Simulation summary

crystal, space group, case, method, remark, result
GaSe (gallium(II) selenide), I-4, (121) facet, r²SCAN+rVV10, -, surface energy σ 0.5 J/m²
NbNiC, P4/mmm, -, GGA-PBEsol, the magnetic order is undecided, "largest site-resolved magnetic moment 0.31 μ_B; μ0M 0.00 T; magnitude of the spin polarization at the Fermi level 0.00 %; lowest energy among non-FM spin configurations, referenced to FM -1 meV per magnetic atom"
Cu2GaGe, P21/m, -, r²SCAN, -, mean atomic volume 16 A^3/atom
HfMo4C5, R-3m, -, GGA-PBEsol, -, net magnetization 0.0 Bohr magnetons per atom
CaMg9V5O15, Cm, -, r²SCAN+U, -, B0 167 GPa
TiGaSn, P4/mmm, -, r²SCAN, -, density 6.41 g/cm³; energy relative to the most stable decomposition products 91 meV/atom; cohesive energy per atom 3.88 eV atom⁻¹; total density of states (TDOS) at EF 0.56 per eV per atom
TaAu2, I4/mmm, -, r²SCAN, -, enthalpy of formation -0.1 eV atom⁻¹
As2Te3, R-3c, -, r²SCAN+D4, -, net magnetization 0.0 Bohr magnetons per atom
Sm2NiGeRu2O12, P312, -, r²SCAN+rVV10, 4f moments left out, net magnetization 0.0 Bohr magnetons per atom
NiGaAlS4, P4122, -, r²SCAN+rVV10, -, enthalpy of formation -0.9 eV atom⁻¹
ZrNb3Cr2Mn6 (110), Cm, -, r²SCAN, -, surface energy σ 2.2 J/m²
FeSn2 (iron distannide), I4/mcm, "double counting: fixed, bands: pbesol, kelvin: 600", PBEsol+DMFT at 600 K with a fixed double counting, -, relative DMFT spectral weight of the magnetic ions at the poorer gap edge (taken as 0 for no gap or a gap set by a wide band) 0.00 %; DMFT average long-lived local moment per Fe atom 1.44 μ_B
Co2GeTe5, C2/m, -, r²SCAN+rVV10, -, enthalpy of formation -0.1 eV atom⁻¹
BiFeInTe4, Pc, -, r²SCAN+rVV10, -, density 6.53 g/cm³; energy relative to the most stable decomposition products 25 meV/atom; cohesive energy per atom 3.13 eV atom⁻¹
TiAg5Hg, P21/m, -, r²SCAN, -, density 10.51 g/cm³; energy relative to the most stable decomposition products 65 meV/atom; cohesive energy per atom 2.76 eV atom⁻¹; total density of states (TDOS) at EF 0.36 per eV per atom
Ni2Sb2Te5, P-3m1, -, r²SCAN+rVV10, -, mean atomic volume 25 A^3/atom
Ti2OSe2, P63/m, -, HSE06+D3, the magnetic order is undecided, largest site-resolved magnetic moment 0.68 μ_B; μ0M 0.00 T
Ba2FeRh4B4, Fmmm, -, r²SCAN, -, net magnetization 0.0 Bohr magnetons per atom
Pd2HfO5, P2/m, -, r²SCAN, -, density 8.29 g/cm³; energy relative to the most stable decomposition products 97 meV/atom; cohesive energy per atom 5.24 eV atom⁻¹
CuAu5Se3, Pnma, -, r²SCAN+rVV10, -, mean atomic volume 21 A^3/atom
In2AlO4, C2/m, -, r²SCAN, -, enthalpy of formation -2.2 eV atom⁻¹
MgSnO, C2/m, -, r²SCAN+rVV10, -, density 5.67 g/cm³; energy relative to the most stable decomposition products 76 meV/atom; cohesive energy per atom 4.65 eV atom⁻¹; total density of states (TDOS) at EF 0.18 per eV per atom
CuMnFeO4, P4122, (112) surface, r²SCAN, -, E_vac − E_VBM 5.9 eV
TlBiO4, I41md, -, r²SCAN, -, mean atomic volume 14 A^3/atom